{"formula": "Ta(NMe2)5 adsorbed on bare β-Ga2O3(010)", "case": "coverage 0.73 × 10¹⁴ cm⁻², molecular state", "xc": "r2SCAN+rVV10", "remark": "partly dissociated, with a bond stretched by over 18%; the surface is metastable, as it has a lower form; at best metastable, as a reacted form is lower in r2SCAN+rVV10", "surface deformation energy [eV]": 1.68, "adsorbate strain energy (distortion/interaction analysis) [eV]": 4.32, "adsorbate-slab interaction energy, excluding deformation energies [eV]": -9.47, "adsorption energy contribution from nonlocal vdW correlation [eV]": -1.14}